{"compound": "isolated Ag⁰–I⁰ atom pair", "system": "lowest state found, classical two-body scattering using the repulsive portion of V(R), COM collision energy", "method": "scalar-relativistic Hartree-Fock", "remark": "not checked against measurements", "σMT(E = 100 eV) [Å²]": 5.46, "σMT(E = 300 eV) [Å²]": 3.61, "σMT(E = 1000 eV) [Å²]": 2.05, "σMT(E = 3000 eV) [Å²]": 1.11}